Hf3Ge2SiN8 (#12) by GGA-PBEsol (remark: doubtful: the cell and its end members may not have kept one structure) -> energy of mixing from Ge5SiN8 and Hf5SiN8 in the R-3m structure 122.5 meV/atom